Task: estimate the vdW-DF2 result for orthorhombic FeCoGe4 in Cmmm.
Answer: electronic density of states near the Fermi level (within about 0.4 eV) 0.485 states/eV per atom, DOS spin polarization near E_F 14.76 % and largest atomic spin magnetic moment 0.344 μB